Simulation summary

Measurements on CaSiO3 (perovskite, Pm-3m) find a bulk modulus of 246 GPa (third-order Birch-Murnaghan fit, X-ray diffraction compression). According to r²SCAN, wollastonite (CaSiO3) (P-1) has a bulk modulus B_0 of 103 GPa.